Simulation summary

At the r2SCAN on HSE06 geometries level, a vacancy of Al next to interstitial H in theta-Al2O3 (space group C2/m) (charge +1, spin 3/2, on the Al site with 4 O at a mean 1.77 Å, about Cs symmetry, nucleus: Al with 6 O at 1.85 to 2.01 Å, 1.91 Å from the atom with the most spin, mean of 2 alike) shows a ²⁷Al quadrupolar coupling constant of 3.20 MHz and a site spin magnetisation (Voronoi-cell integration) of -0.007 electrons.
According to PBEsol, the band of the Mo-Cl stretch of Cl bonded to Mo (one mode per cell) at the reacting site after the step O-H* + (O)2MoCl3* → (O)3MoCl2* + HCl (earlier: MoCl5 binds at O-H and loses Cl as HCl, then the grafted group loses Cl as HCl to another O-H) on amorphous SiO$_{2}$ surface carrying 4.1 × 10¹⁴ OH/cm² (1.5 nm² supercell) (remark: not checked against measurements; one small patch, and a learned potential made the glass; the product may have lower forms; less sure, as it couples to atoms that were held) has a per-cell infrared absorption intensity for light polarized normal to the surface of 34 km/mol.
According to r2SCAN, the 24 Ga atoms in In-Ga-O in the amorphous phase (In:Ga at. ratio 2:1) (sample 6, generated by quenching, no defect introduced) (remark: such values missed their lab check; a learned potential made the glass) has a site-averaged absolute value of C_Q for ⁷¹Ga (all Ga sites) of 16.8 MHz, a mean abs(C_Q) of ⁷¹Ga (11 sites, Ga–O CN = 4) of 18.5 MHz and a mean abs(C_Q) of ⁷¹Ga (12 sites, Ga–O CN = 5) of 15.2 MHz.
At the r2SCAN level, Zr replacing Y in cubic Y$_{2}$O$_{3}$ (Y site surrounded by 6 O atoms averaging 2.28 Å away, m$_{tot}$(q = +1) = 0 μB, m$_{tot}$(q = 0) = 1 μB, q = +1 not in its ground-state configuration) (remark: such energies were too low in their lab check) shows a vertical electron photoionization energy of the defect in charge state 0 of 1.61 eV.
According to RPBE on r2SCAN geometries, the recoil ejection of SiCl2 from the surface of NH$_{2}$- and NH-bearing amorphous Si$_{3}$N$_{4}$ in reconstructed form, with HCl added at 6.9 per nm² (center-of-mass impulse on SiCl$_{2}$ along the outward normal, with its Si atom 4.09 Å below the highest atom and 2 Si-N bonds to the substrate, cell area 1.16 nm², T = 0 K) (remark: not checked against measurements; a learned potential made the glass) has an energy required to fully detach neutral SiCl$_{2}$ without re-optimisation of either fragment of 6.88 eV.
According to HSE06 ΔSCF on r2SCAN geometries, a Zn atom (neighbours O at 2.08, 2.09, 2.10 and 2.20 Å; H at 1.70 Å; nearest metal Zn at 2.82 Å; 1.7 Å from the defect) at interstitial H (charge -1; as H on metal; nearest metals Zn at 1.7 Å, Zn at 1.8 Å, Zn at 2.8 Å, Zn at 3.1 Å and In at 3.5 Å) in In-Zn-O in the amorphous phase (In:Zn at. ratio 1:1) (remark: not checked against measurements; a learned potential made the glass; usually not the lowest form at this charge; without the cell's charged background, about 0.2 eV higher per unit of positive charge) has a Zn 2p BE shift vs. mean Zn BE of the defect-free film of -0.13 eV.
According to rev-vdW-DF2, Si$_{2}$H$_{6}$ adsorbed on the silicon-terminated (112) face of tetragonal MoSi$_{2}$ already covered with 8.1 chlorine atoms per square nanometer (1.24 nm² surface supercell) (remark: this method missed its lab check on clean surfaces; the surface itself rearranges; the layer has a lower arrangement that the search missed; may include a further rebuilding of the surface) has a ΔE$_{ads}$ (negative for stable adsorption) of -0.37 eV and a coverage-induced change in adsorption energy from the clean surface (positive if weaker) of 0.02 eV.
According to PBEsol at r2SCAN's lattice, the N–Be complex (N$_\text{As}$–Be$_\text{Ga}$) in ZB GaAs (charge -1, C3v symmetry, local vibrational mode: the 2nd highest of 4, shared by the defect's N and Be, 2-fold degenerate) has a harmonic vibrational frequency (64-site supercell, single k-point) of 468 cm⁻¹.
At the binary-encounter-Bethe (BEB) theory on G0W0 levels//ωB97X-D3(BJ) level, gaseous Sc(SH)2 (name: bis(sulfanyl)scandium) (remark: not checked against measurements) shows a maximum total EI cross section of 13.5 Å² and an electron energy at the peak of the ionisation cross section of 58 eV.
At the PBEsol on r2SCAN geometries level, one impact of a neutral 25 eV Ar atom on Si(100)-(2×1), with one H on each dimer atom, after adding 5.1 HF per nm² (along the normal, straight-in line passing 1.55 Å from F (z = +0.4 Å) and 1.44 Å from Si (z = −0.5 Å), z from the top, slab at 0 K, when the projectile feels its largest force) (remark: not checked against measurements; one trajectory, not a mean) shows a potential energy V (zero for the slab at rest with the projectile far away) of 3.92 eV.
According to PBEsol, the Al impurity on the (110) surface of W (space group No. 229) ((5 4 $\bar{1}$) vicinal without reconstruction, Al adatoms on 11.6 Å wide terraces separated by steps running along [1$\bar{1}$1], Al–Al spacing 8.2 Å parallel to the steps) (remark: converged only to about 0.04 eV) has a work function minus that of the bare surface of -0.21 eV.
According to r2SCAN+rVV10 on rescaled rev-vdW-DF2 geometries, the C adatom on the Al-terminated NiAl(100) surface (lowest-energy site at a coverage of 1.5 C/nm²) (remark: the same calculation in rev-vdW-DF2 missed its lab check on pure metals; the clean slab may be magnetic) has a ΔE$_{ads}$(C) vs. CH$_{4}$(g) − 2 H$_{2}$(g) (< 0 exothermic) of 1.13 eV.
According to optB88-vdW//rev-vdW-DF2, Ni(CH2CHCH2)Cp adsorbed on Ni/Si-terminated NiSi(111) precovered with 2.6 N(CH3)2 per nm² (1.16 nm² surface supercell) (remark: the same calculation in rev-vdW-DF2 missed its lab check on clean surfaces; it binds differently on the clean surface) has a coverage-induced change in adsorption energy from the clean surface (positive if weaker) of 0.59 eV.
According to TASK on r2SCAN geometries, InAlP$_{2}$ in space group P-4m2 doped to 1.4×10²¹ cm⁻³ with C on the P sublattice (6.25% of sites) (atomically ordered alloy, neutral dopants on a regular lattice, r2SCAN cell of the dopant-free crystal, SOC off) (remark: not checked against measurements) has a valence band maximum minus Fermi energy for the pristine crystal with an equal number of holes in the rigid-band picture of 0.307 eV and a Fermi-level DOS of the undoped crystal in the rigid-band approximation (RBA) at the same hole density p of 9e+21 per eV per cm³.
At the HSE06 level, V_O near the amorphous-Al$_{2}$O$_{3}$/ZnO(11$\bar{2}$0) interface (z = 2.1 Å into a-Al$_{2}$O$_{3}$ (z = 0 at interface 1), bonding neighbors: 3 Al) (remark: one site in one model; a charge may be bound only by the small cell) shows a net spin magnetic moment in charge state +1 of 1 μB, a shortest Al-Al distance across the vacancy in charge state +1 of 2.65 Å and a highest Hirshfeld atomic spin density, on Al, q = +1 of 0.17 μB.
According to r2SCAN, Bi at the Σ13 (510)[001] STGB in bcc Mo (one solute per 0.76 nm² of GB, occupying the most loosely packed Mo site) (remark: this method missed its lab check) has an energy of the segregated solute minus that of the solute on a substitutional site in bulk Mo of -1.93 eV.
According to HSE06, the Ta–Al complex (Ta$_\text{Hf}$–Al$_\text{Hf}$) in HfZrO$_{4}$ (space group No. 7) (polar orthorhombic phase, Hf and Zr in alternate (001) planes, charge -1, spin 1/2, about C1 symmetry, nucleus: O with 1 Al at 2.05 Å, 2 Zr at 2.15 to 2.31 Å and 1 Ta at 2.26 Å, 2.26 Å from the atom with the most spin) has a principal component of A(¹⁷O) with the smallest absolute value of 2.96 MHz, an intermediate-magnitude principal value of the ¹⁷O hyperfine tensor of 4.58 MHz, a largest-magnitude principal value of the ¹⁷O hyperfine tensor of -8.64 MHz and a core contribution to the ¹⁷O Fermi contact term of 2.02 MHz.
According to PBE0-D3(BJ)/SMD//B3LYP-D4, Si-Si bond cleavage in Si(SiH$_{3}$)$_{2}$(OH)-SiH$_{3}$ (a cluster model of silicon) by OH⁻ in aqueous solution (4 extra explicit H2O, [etchant] = 1 M, associative pathway) (remark: this method missed its lab check) has a maximum Gibbs energy rise from the reactants or any minimum to a later transition state at 25 °C of 53.6 kJ mol⁻¹ and a common logarithm of the transition-state theory (TST) rate per bond per second in 1 molar etchant at 25 °C of 3.4.
At the r2SCAN+rVV10 level, a single Mn adatom on uncoated ZrN(100) (non-reacted adsorption configuration) (remark: this method missed its lab check) shows a −E$_{ads}$, relative to the free atom (positive for stable adsorption) of 2.12 eV.
At the PBEsol level, randomly placed Rh atoms on Cu sites in CuAl2 (space group I4/mcm) (2.9 per 100 lattice sites, or 9% of the Cu sites) shows a closest Rh···Rh contact of 2.66 Å, a d$_{min}$(Rh–Cu) of 2.46 Å, a d$_{min}$(Rh–Al) of 2.50 Å, a closest Cu···Cu contact of 2.31 Å, a d$_{min}$(Cu–Al) of 2.52 Å and a closest Al···Al contact of 2.69 Å.
According to r2SCAN ΔSCF, the O atom (of those within 4 Å) whose 1s level changes most at an O vacancy holding one H (charge +1) in amorphous In-Ga-Zn oxide (In:Ga:Zn = 2:1:3) (remark: not checked against measurements; a learned potential made the glass; some sites include a lasting rearrangement of the glass) has an O 1s XPS BE shift variability between sites (1 SD, n = 21) of 0.39 eV.
At the LC-ωPBE-D3(BJ)/SMD//B3LYP-D4 level, the wet chemical oxidation of the Si-Si bond in silicon (cluster model SiH$_{2}$F-SiH$_{3}$) by aqueous ClO⁻ (stepwise oxidative pathway, 1 M etchant, 3 added explicit waters) (remark: this method missed its lab check; no saddle was found, so a constrained structure stands in for it) shows an activation free energy from the separated reactants to the first transition state (Si–O bond formation) at 25 °C of 45.3 kJ mol⁻¹.
At the DD-PBE0 on HSE06 geometries level, the Mn–B complex (Mn$_\text{Ga}$–B$_\text{Ga}$) in hexagonal GaN (charge 0, spin 2, about C1 symmetry, nucleus: Mn with 4 N at 1.98 to 2.00 Å, part of the defect and with the most spin) (remark: transition-metal guests' couplings missed their lab check; the orbital term is left out, and may be large) shows an isotropic part of the manganese-55 hyperfine interaction of -93.0 MHz and a dipolar part T of the ⁵⁵Mn hyperfine interaction (A∥ = a$_{iso}$ + 2T) of 17.0 MHz.
At the harmonic transition-state theory on optB88-vdW//rev-vdW-DF2 level, the formation of 2 OH* from H$_{2}$O$_{2}$* on Ir(111) at a precoverage of 2.9 CH$_{2}$CHCH$_{2}$ nm⁻² (1.03 nm² surface supercell) (remark: the same calculation in rev-vdW-DF2 missed its lab check on clean surfaces' barriers; any barrier to entering the layer is left out) shows a log10 of the unblocked reaction probability per gas-surface encounter at 300 °C (no blocking by the layer) of 0.0.
At the HSE06 level, N replacing O near the interface between an Al$_{2}$O$_{3}$ overlayer and Al$_{0.25}$Ga$_{0.75}$N(0001) (2.9 Å inside the a-Al$_{2}$O$_{3}$ layer, measured from interface 2 with the N-face (000$\bar{1}$) of Al$_{0.25}$Ga$_{0.75}$N, site bonded to 3 Al atoms) (remark: one site in one model; its depth differs with its charge; this method missed its lab check) shows an isotropic 14N hyperfine parameter at the most spin-polarized atom in charge state +2 of 35.9 MHz.
At the harmonic transition-state theory on RPBE//rev-vdW-DF2 level, I loss from adsorbed Mo(NH$_{2}$)I$_{4}$ to give Mo(NH$_{2}$)I$_{3}$* and I* on β-Mo$_{2}$N(001) with Mo/N termination (remark: the program warned about an electronic state; close to its periodic image, so may depend on the cell's size; no saddle, as the path falls straight to the products) shows a log10 k$_{b}$ (s⁻¹ per site, unit coverages) at 300 °C of 4.0.
According to HISS, oxygen interstitial defect in amorphous In-Ga-Zn oxide of metal composition In:Ga:Zn = 1:3:6 (site-averaged) (remark: a learned potential made the glass; not checked against measurements; it may sooner change its charge at most sites; a lower hop is often missed) has a lowest single-hop barrier (charge 0, the O-O bond passes to another pair of O) of 1.80 eV.
According to DD-r2SCAN, the Mg–vacancy pair (V$_\text{C}$–Mg$_\text{C}$) in C (space group No. 227) (most stable geometry for each charge state) (remark: the spin is unsure) has a minimum principal component of the elastic dipole tensor for q = 0 (positive = expansive) of 11.5 eV, a middle principal value of the elastic dipole tensor P$_{ij}$ at q = 0 (positive = expands the crystal) of 21.1 eV and a largest eigenvalue of the defect force-dipole tensor at charge 0 (positive when the defect expands the lattice) of 21.1 eV.
According to HSE06, a Ga DB (As_3 back-bonds) with added F near the HfO$_{2}$/GaAs(110) interface (0.9 Å deep in GaAs from interface 2, the bottom (110) face of GaAs in contact with HfO$_{2}$) (remark: one site in one model; shallow levels aren't counted; a lower structure may be missing; the passivant also bonds to other atoms) has a defect charge q stable over the whole GaAs bandgap of 0.00 e.
At the r2SCAN with half a core hole level, an O atom (neighbours Zn at 1.99 Å (which has 4 O), Zn at 2.07 Å (3 O), In at 2.11 Å (5 O), In at 2.22 Å (6 O); 3.22 Å from the defect) at an O vacancy (charge 0; the missing O was bonded to 4 Zn; nearest metals Zn at 1.6 Å, Zn at 1.7 Å, Zn at 1.8 Å, Zn at 1.8 Å and Ga at 3.5 Å) in amorphous InGaZnO_x (In/Ga/Zn molar ratio 1/1/4) (remark: such values missed their lab check; a learned potential made the glass) shows an O K-edge NEXAFS onset shift referenced to the same atom without the defect of -0.14 eV and a centre-of-gravity shift of the O K-edge absorption spectrum with respect to the same atom in the defect-free cell of 0.07 eV.
At the r2SCAN level, an extra Zn atom in amorphous Si2N2O (charge 0, mean over cells) (remark: a learned potential made the glass; the guest binds to a flaw of the glass in some cells) shows a N↑ − N↓ in the initial state of migration of 0.0 μB, a nearest-neighbor distance of Zn in the initial state of migration of 2.14 Å and a strain energy of the amorphous host at the initial state of the hop of 3.87 eV.
According to rev-vdW-DF2, SiHI$_{2}$ adsorbed on the CO-precovered Si-terminated CoSi$_{2}$(111) surface (3.6 CO/nm²) (1.12 nm² surface supercell) has a q$_{ads}$ (Bader) of 0.01 e, a ΔΦ$_{ads}$ of -0.12 eV and a top harmonic vibrational frequency of the adsorbed species of 2087 cm⁻¹.